Simulation summary

Formula, Space group, System, lab value, Method, Result
NbP, "Fm-3m, no. 225", -, "NbP (tetragonal, I41md): density = 6.5 g/cm³ (298 K)", LDA, D_calc 6.610 g/cm^3; nearest-neighbor distance averaged over all atoms 2.497 angstrom; lattice constant a 4.993 angstrom; average distance from the P site to its 6 nearest neighbors 2.497 angstrom
Hf₃CN₂, "C2/m, no. 12", "C2/m chemical order, 39% hetero-pairs", -, r2SCAN, D_calc 13.48 g/cm^3; nearest-neighbor distance averaged over all atoms 2.244 angstrom; lattice constant a 10.68 angstrom; b 3.223 angstrom; cell length c 9.115 angstrom; angle β between the conventional lattice vectors a and c 115.3 degrees
ordered Sn₀.₅Ge₀.₅, "P6₃mc, no. 186", -, -, PBE, D_calc 5.324 g/cm^3; nearest-neighbor distance averaged over all atoms 2.683 angstrom; lattice constant a 4.382 angstrom; cell length c 7.177 angstrom; d_min(Sn–any atom) 2.683 angstrom
YInAs₄Al₂N₈, "Cm, no. 8", -, -, PBE, D_calc 4.921 g/cm^3; nearest-neighbor distance averaged over all atoms 1.936 angstrom; lattice constant a 14.03 angstrom; b 7.479 angstrom; cell length c 4.388 angstrom; angle β between the conventional lattice vectors a and c 101.0 degrees
GaIn₂LuO₆, "R3, no. 146", -, -, PBE, D_calc 7.567 g/cm^3; nearest-neighbor distance averaged over all atoms 2.079 angstrom; lattice constant a 5.454 angstrom; cell length c 14.57 angstrom; average distance from the Lu site to its 6 nearest neighbors 2.226 angstrom
TaAgO₃, "R-3c, no. 167", -, TaAgO3 (perovskite type): density = 9.244 g/cm³ (X-ray cell volume), PBEsol, D_calc 9.343 g/cm^3; nearest-neighbor distance averaged over all atoms 2.066 angstrom; lattice constant a 5.478 angstrom; cell length c 13.82 angstrom; average distance from the Ag site to its 6 nearest neighbors 2.590 angstrom
GeSe, Cmcm, -, "GeSe (orthorhombic, Pnma): density = 5.6 g/cm³ (298 K)", rev-vdW-DF2, D_calc 5.480 g/cm^3; nearest-neighbor distance averaged over all atoms 2.530 angstrom; lattice constant a 4.019 angstrom; b 11.28 angstrom; cell length c 4.052 angstrom; average distance from the Ge site to its 5 nearest neighbors 2.789 angstrom
ordered Ge₁.₅Sn₁.₅N₄, "P-6, no. 174", -, -, r2SCAN, D_calc 5.678 g/cm^3; nearest-neighbor distance averaged over all atoms 1.896 angstrom; lattice constant a 8.444 angstrom; cell length c 3.249 angstrom; average distance from the Sn site to its 4 nearest neighbors 2.024 angstrom
ordered CaZrS₀.₅Se₂.₅, "Amm2, no. 38", -, -, PBE, D_calc 3.990 g/cm^3; nearest-neighbor distance averaged over all atoms 2.681 angstrom; lattice constant a 6.355 angstrom; b 6.977 angstrom; cell length c 12.94 angstrom; average distance from the Ca site to its 12 nearest neighbors 3.637 angstrom
AgSbSe₂, "P4/mmm, no. 123", -, "AgSbSe2 (halite, Fm-3m): density = 6.6 g/cm³", PBE, D_calc 6.699 g/cm^3; nearest-neighbor distance averaged over all atoms 2.825 angstrom; lattice constant a 4.124 angstrom; cell length c 5.650 angstrom; average distance from the Sb site to its 6 nearest neighbors 2.886 angstrom
WRu, P4/mmm, -, -, PBEsol, D_calc 16.27 g/cm^3; nearest-neighbor distance averaged over all atoms 2.728 angstrom
B5P2As2Sb, I-4m2, -, -, PBEsol, D_calc 4.749 g/cm^3; nearest-neighbor distance averaged over all atoms 2.042 angstrom; lattice constant a 3.367 angstrom; cell length c 23.91 angstrom; average distance from the B site to its 4 nearest neighbors 2.067 angstrom
Ta2AsP, Pmm2, -, -, PBE, D_calc 11.57 g/cm^3; nearest-neighbor distance averaged over all atoms 2.565 angstrom
zinc-blende HfC, -, -, "HfC (cubic, Fm-3m): density = 12.7 g/cm³", PBEsol, D_calc 10.15 g/cm^3; nearest-neighbor distance averaged over all atoms 2.163 angstrom; lattice constant a 4.995 angstrom; average distance from the Hf site to its 4 nearest neighbors 2.163 angstrom
AlAs, -, "(110) biaxial strain, ε = +1.6%", unstrained AlAs (F-43m): density = 3.7 g/cm³, r2SCAN, D_calc 3.616 g/cm^3; nearest-neighbor distance averaged over all atoms 2.468 angstrom; smallest first-neighbour distance of aluminum 2.468 angstrom; longest Al bond length in the first coordination shell 2.487 angstrom; perpendicular strain ε_⊥ along the (110) normal -0.856 %
KNbS3, R3m, -, -, PBE, D_calc 3.137 g/cm^3; nearest-neighbor distance averaged over all atoms 2.512 angstrom; lattice constant a 6.927 angstrom; cell length c 8.720 angstrom; average first-shell bond length around the S site 2.278 angstrom
Al₄CuAg, "Cmmm, no. 65", -, -, PBEsol, D_calc 4.444 g/cm^3; nearest-neighbor distance averaged over all atoms 2.531 angstrom; lattice constant a 6.078 angstrom; b 8.338 angstrom; cell length c 4.119 angstrom; average distance from the Ag site to its 10 nearest neighbors 2.696 angstrom
MgPbSSe, "P-6m2, no. 187", -, -, PBE+D3(BJ), D_calc 4.475 g/cm^3; nearest-neighbor distance averaged over all atoms 2.573 angstrom; lattice constant a 4.697 angstrom; cell length c 13.30 angstrom; average distance from the Mg site to its 4 nearest neighbors 2.656 angstrom
Pb₃SnSe₂Te₂, "Pm, no. 6", -, -, rVV10, D_calc 7.208 g/cm^3; nearest-neighbor distance averaged over all atoms 3.071 angstrom; lattice constant a 4.608 angstrom; b 4.518 angstrom; cell length c 12.76 angstrom; angle β between the conventional lattice vectors a and c 90.64 degrees
SnZrSrBaO₆, "P4₂/m, no. 84", -, -, PBEsol, D_calc 6.342 g/cm^3; nearest-neighbor distance averaged over all atoms 2.193 angstrom; lattice constant a 5.795 angstrom; cell length c 8.279 angstrom; average distance from the Sn site to its 6 nearest neighbors 2.064 angstrom
CoAs₂, "Pnnm, no. 58", -, "density = 7.2 g/cm³ (safflorite, orthorhombic, mineral, specific gravity)", PBE, D_calc 7.350 g/cm^3; nearest-neighbor distance averaged over all atoms 2.354 angstrom; lattice constant a 5.116 angstrom; b 5.906 angstrom; cell length c 3.122 angstrom; average distance from the Co site to its 6 nearest neighbors 2.367 angstrom
VWO5, Pmn21, -, -, PBE, D_calc 5.638 g/cm^3; nearest-neighbor distance averaged over all atoms 1.783 angstrom; lattice constant a 3.803 angstrom; b 4.007 angstrom; cell length c 12.17 angstrom
Al₃PAs₂, "Imm2, no. 44", -, -, LDA, D_calc 3.342 g/cm^3; nearest-neighbor distance averaged over all atoms 2.388 angstrom; lattice constant a 3.946 angstrom; b 11.83 angstrom; cell length c 5.572 angstrom; average distance from the Al site to its 4 nearest neighbors 2.415 angstrom
ThCo2Ge2, P4/nmm, spins alternating (110) planes, -, PBEsol, D_calc 10.30 g/cm^3; nearest-neighbor distance averaged over all atoms 2.512 angstrom